Calculated properties

LC-ωPBE-D3(BJ)/SMD//B3LYP-D4 predicts that the aqueous oxidation of the Si-Ge bond of Si(GeH3)(OH)2-GeH3 (a cluster model of SiGe) by HO2⁻ (2 further explicit waters, etchant at 1 mol/L, multistep oxidation) (remark: this method missed its lab check; rough, as its top isn't a saddle; ωB97M-V's barriers for Ge and SiGe are far above those from measured etch rates) has a Gibbs energy barrier at 25 °C (largest rise from the reactants or any minimum reached first) of 40.8 kJ/mol and a log10 of the Eyring rate per bond in s⁻¹ (25 °C, 1 mol/L of etchant) of 5.6. r2SCAN-D4/SMD//B3LYP-D4 gives Sn-O bond breaking by OH⁻(aq) in SnO2 modeled as a Sn(OH)3-OSn(OH)3 cluster (4 additional explicit water molecules, 1 M etchant, hydrolysis) (remark: this method missed its lab check; the metal has fewer neighbors than in many solids, so may react far more easily than its film; the metal may hold too few waters; ωB97M-V's barriers on metals are below measured ones; forms with a further bridge, which can be much lower, were left out) a Gibbs energy barrier at 25 °C (largest rise from the reactants or any minimum reached first) of 46.8 kJ/mol and a log10 of the Eyring rate per bond in s⁻¹ (25 °C, 1 mol/L of etchant) of 4.6. r2SCAN-D4/SMD//B3LYP-D4 gives the Si–H bond-breaking reaction of Si(GeH3)3–H, a cluster model for SiGe, with NH2O⁻(aq) (3 extra explicit H2O, [etchant] = 1 M, associative pathway) (remark: this method missed its lab check) a Gibbs energy barrier at 25 °C (largest rise from the reactants or any minimum reached first) of 67.4 kJ/mol and a log10 of the Eyring rate per bond in s⁻¹ (25 °C, 1 mol/L of etchant) of 1.0. LC-ωPBE-D3(BJ)/SMD//B3LYP-D4 predicts that Si-O bond scission in Si(OSiH3)(CH3)2-OSiH3 (low-k SiCOH cluster model) by aqueous HF2⁻ in the presence of NH4⁺ (associative mechanism, not the lowest pathway located, 3 additional explicit waters, preformed etchant complex at 1 mol/L) (remark: this method missed its lab check) has a Gibbs energy barrier at 25 °C (largest rise from the reactants or any minimum reached first) of 85.5 kJ/mol. PBE0-D3(BJ)/SMD//B3LYP-D4 predicts that the wet-etch step in which H2SO4 in water breaks the In-P bond of the InP cluster model In(OH)2(H2O)-PH2 (reactants plus 3 explicit H2O, preformed etchant complex conc. 1 M, incoming group attaches to the metal first) (remark: this method missed its lab check; the metal has fewer neighbors than in many solids, so may react far more easily than its film; the metal may hold too few waters; ωB97M-V's barriers on metals are below measured ones) has a Gibbs energy barrier at 25 °C (largest rise from the reactants or any minimum reached first, even off the path) of 72.8 kJ/mol and a log10 of the Eyring rate per bond in s⁻¹ (25 °C, 1 mol/L of preassociated etchant) of 0.0. LC-ωPBE-D3(BJ)/SMD//B3LYP-D4 gives Zr–O bond cleavage in the zirconium silicate cluster model Zr(OH)3–OSi(OH)3 by aqueous H2O2 with the reagent's O–O bond left intact (extra explicit waters: 3, etchant: 1 M, path: new group binds to the metal first) (remark: this method missed its lab check; the metal has fewer neighbors than in many solids, so may react far more easily than its film; the metal may hold too few waters; ωB97M-V's barriers on metals are below measured ones; forms with a further bridge, which can be much lower, were left out) a Gibbs energy barrier at 25 °C (largest rise from the reactants or any minimum reached first) of 54.9 kJ/mol and a log10 of the Eyring rate per bond in s⁻¹ (25 °C, 1 mol/L of etchant) of 3.2. ωB97M-V/SMD//B3LYP-D4 predicts that aqueous-phase Si-N cleavage by HF + H3PO4 in Si(OH)2F-NHSiH3 (SiN cluster model) (associative mechanism, not the lowest pathway located, 3 additional explicit waters, preformed etchant complex at 1 mol/L) (remark: this method missed its lab check; ωB97M-V's Si-N barriers are far below those from measured etch rates) has a Gibbs energy barrier at 25 °C (largest rise from the reactants or any minimum reached first) of 56.0 kJ/mol. r2SCAN-D4/SMD//B3LYP-D4 gives the aqueous oxidation of the Si-C bond of Si(OH)F2-CH3 (a cluster model of a low-k organosilicate) by peracetic acid (3 further explicit waters, etchant at 1 mol/L, multistep oxidation) (remark: this method missed its lab check) a Gibbs energy barrier at 25 °C (largest rise from the reactants or any minimum reached first) of 85.5 kJ/mol and a log10 of the Eyring rate per bond in s⁻¹ (25 °C, 1 mol/L of etchant) of -2.2. LC-ωPBE-D3(BJ)/SMD//B3LYP-D4 gives the aqueous cleavage of the Sn-O bond of Sn(CH3)2(OH)-OSn(OH)2CH3 (a cluster model of a tin-oxo resist) by H2O2 (keeping its O-O bond) (3 further explicit waters, etchant at 1 mol/L, a path on which the metal first binds the new group) (remark: this method missed its lab check; rough, as its top isn't a saddle; the metal has fewer neighbors than in many solids, so may react far more easily than its film; the metal may hold too few waters; ωB97M-V's barriers on metals are below measured ones; forms with a further bridge, which can be much lower, were left out) a Gibbs energy barrier at 25 °C (largest rise from the reactants or any minimum reached first) of 20.0 kJ/mol and a log10 of the Eyring rate per bond in s⁻¹ (25 °C, 1 mol/L of etchant) of 9.3. r2SCAN-D4/SMD//B3LYP-D4 predicts that the aqueous etch step in which acid hydrolysis with H3O⁺ breaks the Si-N bond of Si(NH2)2-NH in silicon nitride modeled as the ring cluster Si(NH2)2NH(SiH2NH)3 (3 extra explicit H2O, [etchant] = 1 M, associative pathway) (remark: this method missed its lab check; probably overstates the barrier, as another protonated group would leave first; ωB97M-V's Si-N barriers are far below those from measured etch rates) has a Gibbs energy barrier at 25 °C (largest rise from the reactants or any minimum reached first, even off the path) of 64.1 kJ/mol and a log10 of the Eyring rate per bond in s⁻¹ (25 °C, 1 mol/L of etchant) of 1.6. ωB97M-V/C-PCM//B3LYP-D4 gives the aqueous cleavage of the Si-Si bond of Si(OH)F-Si on an edge of a ten-atom cage cut from silicon and capped with H, as on a (100) face (a cluster model of silicon) by acid hydrolysis with H3O⁺ (1 M etchant, 3 more waters treated explicitly, direct channel with no intermediate adduct, distinct from the lowest-lying path found) (remark: this method missed its lab check; probably too high, as the hydronium must stay beside the bond) a Gibbs energy barrier at 25 °C (largest rise from the reactants or any minimum reached first) of 149.6 kJ/mol. ωB97M-V/SMD//B3LYP-D4 predicts that the aqueous cleavage of the Si-N bond of Si(NHSiH3)(OH)2-NHSiH3 (a cluster model of silicon nitride) by HF2⁻ with NH4⁺ (3 further explicit waters, etchant at 1 mol/L, its parts already together, a second alternative to the lowest path found, associative path) (remark: this method missed its lab check; ωB97M-V's Si-N barriers are far below those from measured etch rates) has a Gibbs energy barrier at 25 °C (largest rise from the reactants or any minimum reached first) of 56.4 kJ/mol. LC-ωPBE-D3(BJ)/SMD//B3LYP-D4 gives HF2⁻ attack, with NH4⁺, on the Si-Si bond of SiH-Si in water, at a corner site of a ten-atom Si cluster capped with H that models a Si(111) surface (associative reaction path, 1 M etchant as a preformed complex, 3 added explicit waters) (remark: this method missed its lab check; rough, as its top isn't a saddle) a Gibbs energy barrier at 25 °C (largest rise from the reactants or any minimum reached first) of 140.8 kJ/mol and a log10 of the Eyring rate per bond in s⁻¹ (25 °C, 1 mol/L of preassociated etchant) of -11.9. LC-ωPBE-D3(BJ)/SMD//B3LYP-D4 gives F⁻-induced Hf–O bond scission in the HfO2 model cluster Hf(OH)F2-OHf(OH)3 in water (extra explicit waters: 3, etchant: 1 M, path: new group binds to the metal first) (remark: this method missed its lab check; the metal has fewer neighbors than in many solids, so may react far more easily than its film; the metal may hold too few waters; ωB97M-V's barriers on metals are below measured ones; forms with a further bridge, which can be much lower, were left out) a Gibbs energy barrier at 25 °C (largest rise from the reactants or any minimum reached first) of 75.0 kJ/mol and a log10 of the Eyring rate per bond in s⁻¹ (25 °C, 1 mol/L of etchant) of -0.3. ωB97M-V/C-PCM//B3LYP-D4 predicts that the NH3-promoted aqueous-phase hydrolysis of the Ge-Si linkage in the GeH2(OH)-SiH3 cluster representing SiGe (adduct-free direct pathway, 1 M etchant, 3 added explicit waters) (remark: this method missed its lab check; ωB97M-V's barriers for Ge and SiGe are far above those from measured etch rates) has a Gibbs energy barrier at 25 °C (largest rise from the reactants or any minimum reached first) of 127.2 kJ/mol and a log10 of the Eyring rate per bond in s⁻¹ (25 °C, 1 mol/L of etchant) of -9.5. ωB97M-V/C-PCM//B3LYP-D4 gives the aqueous cleavage of the Si-H bond of SiH-H on an edge of a ten-atom cage cut from silicon and capped with H, as on a (100) face (a cluster model of silicon) by NH2O⁻ (3 further explicit waters, etchant at 1 mol/L, associative path) (remark: this method missed its lab check) a Gibbs energy barrier at 25 °C (largest rise from the reactants or any minimum reached first) of 68.7 kJ/mol and a log10 of the Eyring rate per bond in s⁻¹ (25 °C, 1 mol/L of etchant) of 0.8. r2SCAN-D4/SMD//B3LYP-D4 predicts that Al–O bond scission in AlF2(H2O)-OAl(OH)2(H2O), a molecular model of Al2O3, via acidic hydrolysis with H3O⁺ in water (3 additional explicit water molecules, 1 M etchant, hydrolysis) (remark: this method missed its lab check; the metal has fewer neighbors than in many solids, so may react far more easily than its film; the metal may hold too few waters; ωB97M-V's barriers on metals are below measured ones; forms with a further bridge, which can be much lower, were left out) has a Gibbs energy barrier at 25 °C (largest rise from the reactants or any minimum reached first) of 39.7 kJ/mol and a log10 of the Eyring rate per bond in s⁻¹ (25 °C, 1 mol/L of etchant) of 5.8. DLPNO-CCSD(T)/CBS//B3LYP-D4 plus ωB97M-V/SMD solvation predicts that the aqueous cleavage of the Si-C bond of Si(OH)3-CH3 (a cluster model of a low-k organosilicate) by OH⁻ (no further explicit waters, etchant at 1 mol/L, associative path) (remark: this method missed its lab check; B3LYP-D4 and ωB97M-V disagree, so the saddle may be misplaced; with so few waters the barrier may be far off) has a Gibbs energy barrier at 25 °C (largest rise from the reactants or any minimum reached first) of 114.2 kJ/mol and a log10 of the Eyring rate per bond in s⁻¹ (25 °C, 1 mol/L of etchant) of -7.2. PBE0-D3(BJ)/SMD//B3LYP-D4 predicts that Ge–Si bond scission in GeH(OH)2-SiH3, a molecular model of SiGe, via acidic hydrolysis with H3O⁺ in water (microsolvated by 3 additional H2O, c(etchant) = 1 mol/L, dissociative path) (remark: this method missed its lab check; probably too high, as the hydronium must stay beside the bond; ωB97M-V's barriers for Ge and SiGe are far above those from measured etch rates) has a Gibbs energy barrier at 25 °C (largest rise from the reactants or any minimum reached first) of 197.9 kJ/mol and a log10 of the Eyring rate per bond in s⁻¹ (25 °C, 1 mol/L of etchant) of -21.9. ωB97M-V/SMD//B3LYP-D4 predicts that the oxidation of the Cd–Se bond in the CdSe cluster model Cd(OH)(H2O)2-SeH by H2O2 in aqueous solution (3 extra explicit H2O, [etchant] = 1 M, multistep oxidation, not the lowest path found) (remark: this method missed its lab check; the vibrations don't confirm a saddle; probably too high, as this functional overestimates saddles with a long O-O bond; the metal has fewer neighbors than in many solids, so may react far more easily than its film; the metal may hold too few waters; ωB97M-V's barriers on metals are below measured ones) has a Gibbs energy barrier at 25 °C (largest rise from the reactants or any minimum reached first) of 125.0 kJ/mol. ωB97M-V/C-PCM//B3LYP-D4 gives the aqueous cleavage of the Si-O bond of Si(OH)2-O in the ring Si(OH)2O(SiH2O)4 (a cluster model of SiO2) by H2PO4⁻ (3 further explicit waters, etchant at 1 mol/L, associative path) (remark: this method missed its lab check) a Gibbs energy barrier at 25 °C (largest rise from the reactants or any minimum reached first) of 47.1 kJ/mol and a log10 of the Eyring rate per bond in s⁻¹ (25 °C, 1 mol/L of etchant) of 4.5. r2SCAN-D4/SMD//B3LYP-D4 predicts that the aqueous cleavage of the Si-O bond of SiF3-OSiH3 (a cluster model of SiO2) by NH3 (3 further explicit waters, etchant at 1 mol/L, an alternative to the lowest path found, associative path) (remark: this method missed its lab check; rough, as a constrained structure stands in for a saddle) has a Gibbs energy barrier at 25 °C (largest rise from the reactants or any minimum reached first) of 39.8 kJ/mol. r2SCAN-D4/SMD//B3LYP-D4 predicts that the aqueous cleavage of the Ge-Si bond of GeH(SiH3)(OH)-SiH3 (a cluster model of SiGe) by OH⁻ with N(CH3)4⁺ (3 further explicit waters, etchant at 1 mol/L, its parts already together, an alternative to the lowest path found, associative path) (remark: this method missed its lab check; the vibrations don't confirm a saddle; ωB97M-V's barriers for Ge and SiGe are far above those from measured etch rates) has a Gibbs energy barrier at 25 °C (largest rise from the reactants or any minimum reached first) of 84.4 kJ/mol. ωB97M-V/SMD//B3LYP-D4 gives the aqueous-phase F⁻ attack that cleaves the Si–N bond of the SiN_x model cluster SiF3-NHSiH3 (2 additional explicit water molecules, 1 M etchant, associative pathway, not the lowest path found) (remark: this method missed its lab check; ωB97M-V's Si-N barriers are far below those from measured etch rates) a Gibbs energy barrier at 25 °C (largest rise from the reactants or any minimum reached first) of 34.2 kJ/mol. ωB97M-V/SMD//B3LYP-D4 gives the aqueous oxidation of the Ge-Si bond of Ge(OH)3-SiH3 (a cluster model of SiGe) by H2SO5 (3 further explicit waters, etchant at 1 mol/L, its parts already together, multistep oxidation) (remark: this method missed its lab check; ωB97M-V's barriers for Ge and SiGe are far above those from measured etch rates) a Gibbs energy barrier at 25 °C (largest rise from the reactants or any minimum reached first) of 70.1 kJ/mol and a log10 of the Eyring rate per bond in s⁻¹ (25 °C, 1 mol/L of preassociated etchant) of 0.5. LC-ωPBE-D3(BJ)/SMD//B3LYP-D4 gives the reaction in which H3PO4 cleaves the Hf–N bond of HfF3-NHHf(OH)3, a model fragment of an oxidised hafnium nitride surface, in an aqueous medium (extra explicit waters: 3, etchant: 1 M, path: new group binds to the metal first) (remark: this method missed its lab check; the metal has fewer neighbors than in many solids, so may react far more easily than its film; the metal may hold too few waters; ωB97M-V's barriers on metals are below measured ones; forms with a further bridge, which can be much lower, were left out) a Gibbs energy barrier at 25 °C (largest rise from the reactants or any minimum reached first) of 72.2 kJ/mol and a log10 of the Eyring rate per bond in s⁻¹ (25 °C, 1 mol/L of etchant) of 0.2. r2SCAN-D4/SMD//B3LYP-D4 gives F⁻-induced Sn–O bond scission in the SnO2 model cluster Sn(OH)F2-OSn(OH)3 in water (extra explicit waters: 3, etchant: 1 M, path: new group binds to the metal first) (remark: this method missed its lab check; the metal has fewer neighbors than in many solids, so may react far more easily than its film; the metal may hold too few waters; ωB97M-V's barriers on metals are below measured ones; forms with a further bridge, which can be much lower, were left out) a Gibbs energy barrier at 25 °C (largest rise from the reactants or any minimum reached first) of 71.0 kJ/mol and a log10 of the Eyring rate per bond in s⁻¹ (25 °C, 1 mol/L of etchant) of 0.3. PBE0-D3(BJ)/SMD//B3LYP-D4 gives the aqueous cleavage of the Ga-N bond of Ga(OH)F(H2O)-NHGa(OH)2(H2O) (a cluster model of GaN) by HF (3 further explicit waters, etchant at 1 mol/L, a path on which the metal first binds the new group) (remark: this method missed its lab check; the metal has fewer neighbors than in many solids, so may react far more easily than its film; the metal may hold too few waters; ωB97M-V's barriers on metals are below measured ones; forms with a further bridge, which can be much lower, were left out) a Gibbs energy barrier at 25 °C (largest rise from the reactants or any minimum reached first) of 61.7 kJ/mol and a log10 of the Eyring rate per bond in s⁻¹ (25 °C, 1 mol/L of etchant) of 2.0. ωB97M-V/C-PCM//B3LYP-D4 predicts that the oxidation of the Al–N bond in the AlN cluster model AlCl2(H2O)-NH2 by H2O2 in aqueous solution (with 3 extra water molecules treated explicitly, 1 mol L⁻¹ etchant, oxidation via a multistep mechanism) (remark: this method missed its lab check; B3LYP-D4 and ωB97M-V disagree, so the saddle may be misplaced; probably too high, as this functional overestimates saddles with a long O-O bond; the metal has fewer neighbors than in many solids, so may react far more easily than its film; the metal may hold too few waters; ωB97M-V's barriers on metals are below measured ones) has a Gibbs energy barrier at 25 °C (largest rise from the reactants or any minimum reached first) of 170.3 kJ/mol and a log10 of the Eyring rate per bond in s⁻¹ (25 °C, 1 mol/L of etchant) of -17.0. ωB97M-V/C-PCM//B3LYP-D4 gives the aqueous cleavage of the Si-O bond of Si-OH at a bridgehead of the cage Si(OSiH2O)3SiH (a cluster model of SiO2) by acid hydrolysis with H3O⁺ (3 extra explicit H2O, [etchant] = 1 M, associative pathway) (remark: this method missed its lab check; probably too high, as the hydronium must stay beside the bond) a Gibbs energy barrier at 25 °C (largest rise from the reactants or any minimum reached first) of 87.4 kJ/mol and a log10 of the Eyring rate per bond in s⁻¹ (25 °C, 1 mol/L of etchant) of -2.5. PBE0-D3(BJ)/SMD//B3LYP-D4 gives the edge-site SiH(OH)-Si bond of a Si10 cluster model of H-terminated Si(100), oxidized in water by a CH3CO3H + HF mixture (microsolvated by 3 additional waters, 1 M etchant with its components preassociated, oxidation via a stepwise route) (remark: this method missed its lab check) a Gibbs energy barrier at 25 °C (largest rise from the reactants or any minimum reached first) of 70.9 kJ/mol and a log10 of the Eyring rate per bond in s⁻¹ (25 °C, 1 mol/L of preassociated etchant) of 0.4. PBE0-D3(BJ)/SMD//B3LYP-D4 predicts that the aqueous cleavage of the Si-O bond of Si(OSi(OH)3)(OH)2-OSi(OH)3 (a cluster model of SiO2) by water (helped by H3PO4) (3 extra explicit H2O, [etchant] = 1 M, associative pathway) (remark: this method missed its lab check) has a Gibbs energy barrier at 25 °C (largest rise from the reactants or any minimum reached first) of 74.1 kJ/mol and a log10 of the Eyring rate per bond in s⁻¹ (25 °C, 1 mol/L of etchant) of -0.2.